First-principles data

V2Rh3Pt intermetallic (space group Cmmm), applied [010]–[001] shear of +3% by MS-B86bl → calculated band gap 0.00 eV
ordered PbCd0.5Zn0.5Se2 (space group Pm) by BLYP → calculated band gap 1.31 eV